Simulation summary

Q: What does HSE06 on r²SCAN+rVV10 geometries give for polar orthorhombic (Pca21) ZrO2 with La on 6.25% of the cation sites and W on 3.12% of the cation sites (stress-free, one quasi-random Zr29La2WO64 cell, uniform polarization reversal through the tetragonal structure) (remark: not checked against measurements)?
A: The polarization reversal barrier is 18.6 meV per formula unit.

Q: What does GGA-PBEsol give for polar orthorhombic (Pca21) Hf0.5Zr0.5O2 with Er on 6.25% of the cation sites and compensating vacancies on 1.56% of the O sites ((001) film at 0% biaxial strain, one quasi-random Hf15Zr15Er2O63 cell, uniform polarization reversal with the polar and spacer layers swapping roles) (remark: not checked against measurements)?
A: The polarization reversal barrier is 47.8 meV per formula unit, the energy of the polarization-reversed state with respect to the starting state, for a fixed dopant arrangement is 16.3 meV per formula unit and the half the switched polarization along c is 49.3 μC/cm2.

Q: What does LDA give for polar Pca2₁ HfO2 with cation-site fractions of 6.25% Al and 6.25% Ta (biaxially strained (-2%) (001) film, single Hf28Al2Ta2O64 SQS, coherent polarization reversal through the tetragonal structure) (remark: not checked against measurements)?
A: The polarization reversal barrier is 84.6 meV per formula unit, the energy of the polarization-reversed state with respect to the starting state, for a fixed dopant arrangement is 1.7 meV per formula unit and the half the switched polarization along c is 59.2 μC/cm2.

Q: What does r²SCAN give for Li/Hf co-substituted wurtzite AlN with cation-site fractions of 4.17% Li and 8.33% Hf (σ = 0, Al42Hf4Li2N48 SQS (one configuration), homogeneous P reversal, wurtzite → h-BN-like → inverted wurtzite) (remark: not checked against measurements)?
A: The polarization reversal barrier is 169.4 meV per formula unit, the energy of the polarization-reversed state with respect to the starting state, for a fixed dopant arrangement is 0.2 meV per formula unit and the half the switched polarization along c is 128.0 μC/cm2.